Calculated properties

CH3C(CH2)NH2 adsorbed on the Cu(111) surface; optB88-vdW//rev-vdW-DF2 (remark: the same calculation in rev-vdW-DF2 missed its lab check on binding energies); ΔG of adsorption at 200 °C and a pressure of 10 Pa, harmonic adsorbate model: 0.33 eV; ΔG of adsorption at 300 °C and a pressure of 10 Pa, harmonic adsorbate model: 0.57 eV; ΔG of adsorption at 400 °C and a pressure of 10 Pa, harmonic adsorbate model: 0.81 eV
a free-standing (001) film of 6 cation layers cut from polar orthorhombic (Pca21) ZrO2, polar axis c, 1×2 cell, with 2 × (OH⁻ added on the positive face and H⁺ added on the negative face), doped with 1 Sr for Zr and 1 O vacancy per 53 Å² cell, dopants in the outermost cation layer at the polarization's positive face; LDA on r2SCAN+rVV10 geometries (remark: not checked against measurements); ΔE_sol (host + rock-salt SrO → doped host + monoclinic ZrO2): -1.236 eV per Sr
the gas-phase reaction HN(CH3)2 + Si(OCH3)(OSiH3)3 → CH3OH + Si(OSiH3)3(N(CH3)2), second reactant: a molecular model of a methoxy group; surface modeled: silica; transition-state theory with Eckart tunneling on PBE0-D3(BJ)//ωB97X-D3(BJ) (remark: not checked against measurements); log₁₀[k∞(100 °C)/(cm³ molec⁻¹ s⁻¹)]: -30.2; log₁₀[k∞(200 °C)/(cm³ molec⁻¹ s⁻¹)]: -27.5; log₁₀[k∞(300 °C)/(cm³ molec⁻¹ s⁻¹)]: -25.6; log₁₀[k∞(400 °C)/(cm³ molec⁻¹ s⁻¹)]: -24.3
amorphous mixed oxide of indium, gallium and zinc in the atomic proportions 2:3:1, Zn atom (bonded to 5 O; 3.56 Å from the defect) at an O vacancy (charge +2; the missing O was bonded to 1 In, 2 Ga and 1 Zn; nearest metals Ga at 1.9 Å, Ga at 2.2 Å, Zn at 2.3 Å, In at 2.7 Å and Ga at 3.0 Å); HSE06 on r2SCAN geometries (remark: such values missed their lab check; a learned potential made the glass); ⁶⁷Zn C_Q: 25.3 MHz